DFT results

The reaction Ru(tmm)(CO)3 → Ru(tmm)(CO)2* + CO (Ru(tmm)(CO)3 = tricarbonyl(trimethylenemethane)ruthenium) on non-crystalline SiO₂ with 4.1 surface OH groups per square nanometer (1.45 nm² cell, gas at 10 Pa) was studied in transition-state theory on HSE06-D3(BJ)//r²SCAN+rVV10 (remark: r2SCAN+rVV10 missed its lab check on sticking probabilities; one patch of a glass that a learned potential made; the adsorbed and transition states count from slightly different forms of the surface; the saddle may be that of another motion; the slab has a lower form; with estimated vibrations), where its log₁₀ of the net reaction rate per surface site (s⁻¹) at 150 °C, side reactions ignored equals -13.3, its log₁₀ of the net reaction rate per surface site (s⁻¹) at 250 °C, side reactions ignored equals -11.1, its log₁₀ of the net reaction rate per surface site (s⁻¹) at 350 °C, side reactions ignored equals -9.5 and its log₁₀ of the net reaction rate per surface site (s⁻¹) at 450 °C, side reactions ignored equals -8.4.
An O atom (bonded to 1 Ga and 2 Zn; to 2 Ga and 2 Zn without the defect; 3.16 Å from the defect) at an O vacancy (charge +2; the missing O was bonded to 1 In, 1 Ga and 1 Zn; nearest metals Zn at 2.1 Å, In at 2.5 Å, Ga at 3.0 Å, Ga at 3.1 Å and Ga at 3.5 Å) in amorphous InGaZnO₄ quenched at 270 K/ps was studied in LAK on r²SCAN geometries (remark: such values missed their lab check; a learned potential made the glass), where its ¹⁷O quadrupolar coupling constant C_Q equals 4.59 MHz.
Within r²SCAN+rVV10, the reaction O-H* + Hf(OtBu)4 → O-Hf(OtBu)3* + tBuOH (first ligand exchange) on hydroxylated monoclinic HfO₂(1̄11) with 2.3 terminal and 2.3 bridging OH/nm² (1.31 nm² cell) (remark: this method missed its lab check on barriers; a higher saddle may lie on the way; crowded by its periodic images) is found to have an energy barrier measured from the adsorbed state of 1.17 eV, a TS energy vs. separated reactants of -2.28 eV and a reverse activation barrier measured from the adsorbed final state of 0.40 eV.
Sulfur trapped by the aluminum vacancy in TiAl (titanium aluminide) in P4/mmm, no. 123 (S next to 8 Ti and 4 Al, including the vacancy's formation, S taken from S2 gas, removed Al referred to the pure element) was studied in RPBE on rescaled r²SCAN geometries (remark: not checked against measurements; run without spin, though r2SCAN would give the crystal moments), where its heat of solution without zero-point correction equals -0.01 eV and its solution energy E_sol with r²SCAN ZPE equals -0.01 eV.
*CHNH₂ → *CNH₂ + *H over Ru(101̄5) was studied in RPBE//rev-vdW-DF2 (remark: not checked against measurements), where its reaction energy for separately adsorbed reactants and products equals -0.39 eV.
1,2,4-triazole adsorbed on diamond(100)-(2×1), with one H on each dimer atom (coverage 0.99 per nm², intact) was studied in r²SCAN+rVV10, where its shortest adsorbate-surface N(ads)···H(surf) contact (non-bonded) equals 2.65 Å, its largest change in C-N bond length on adsorption equals 0.001 Å, its largest change in C-H bond length on adsorption equals 0.001 Å and its largest change in N-H bond length on adsorption equals 0.001 Å.
SiI₄/Mo(110), clean surface (coverage 0.89 per nm², reacted: split into Si (on Mo) and 4 × I (on Mo), 4 I-Si bonds opened) was studied in r²SCAN+rVV10 (remark: this method missed its lab check), where its reactive chemisorption energy, gas-phase reference (negative = exothermic) equals -9.50 eV.